First-principles data

crystal  space group  case  method  remark  formation energy per atom [eV per atom]
Ru$_{3}$Ta$_{3}$GeSi$_{2}$  No. 189  -  r²SCAN  -  -0.57
HfZrVSe6  P3m1  -  PBEsol  -  -0.81
SnAg$_{7}$  No. 69  -  PET-OMAD-S (machine-learned potential)  -  -0.01
Ti$_{2}$HfAlN$_{4}$  No. 10  -  PET-OMat-S (machine-learned potential)  -  -1.56
In$_{2}$AuNi$_{2}$Pd  No. 65  -  HSE06  doubtful: it includes the strain energy of another functional's geometry  -0.15
CuY$_{2}$Ge$_{6}$  No. 38  -  r²SCAN  -  -0.45
MnCrW$_{2}$  No. 225  -  RPA@PBEsol  doubtful: it includes the strain energy of another functional's geometry  0.11
Sn$_{2}$Zr$_{5}$C$_{3}$  No. 166  -  optB86b-vdW  doubtful: it includes the strain energy of another functional's geometry  -0.94
CrCo2  Pnma  -  MACE-MPA-0 (machine-learned potential)  -  0.05
Pt$_{2}$Nb  No. 71  -  SOGGA  -  -0.74
Al$_{4}$Ni$_{2}$PtCo  No. 107  -  HSE06  -  -0.72
AgCaAsS$_{4}$  No. 82  I-4 order with 78% unlike pairs  LDA  doubtful: it includes the strain energy of another functional's geometry  -0.60
NaClF  No. 139  -  HSE06  -  -1.81
Hg$_{6}$S$_{4}$SeTe  No. 156  -  r²SCAN  doubtful  -0.18
Ge$_{5}$MoRh$_{4}$  No. 123  -  PET-OMat-S (machine-learned potential)  -  -0.25
cubic SmPd3B  Pm-3m, no. 221  -  SevenNet-l3i5 (machine-learned potential)  -  -0.59
Ti2Fe2Ir2AlGa  P-4m2  -  MACE-MPA-0 (machine-learned potential)  -  -0.66
MgCa$_{2}$Te$_{3}$  No. 71  -  r²SCAN  -  -1.58
Pt5Ni  Cmmm  -  PET-OMat-S (machine-learned potential)  -  -0.05
La4Ni8AgAuSb6  I-42m  -  PBEsol  -  -0.67
Ni$_{2}$Pt$_{2}$PdMn  No. 10  -  r²SCAN  doubtful: it includes the strain energy of another functional's geometry  -0.20
VMoS$_{2}$Se$_{2}$  No. 187  -  rVV10  -  -0.78
In$_{3}$MgCa$_{4}$  No. 166  -  HSE06  -  -0.41
GaCu$_{3}$Te$_{4}$  No. 121  -  r²SCAN  -  -0.22